First-principles data

[PBE0@PBE] LiKTe in No. 129, Oᵢ⁰, under -1% of biaxial strain in the (001) plane, 24-atom cell: calculated maximum gap around the Fermi energy = 3.423 eV, calculated HOMO-LUMO gap = 3.423 eV